DFT results

low-density amorphous structure of InGaZnO4 at 5.53 grams per cubic centimetre, O atom (bonded to 3 Ga at 1.85 to 1.92 Å), defect-free, quenched sample 8 by r2SCAN with semicore states (remark: such values missed their lab check; a learned potential made the glass) → ¹⁷O QCC (C_Q) 5.36 MHz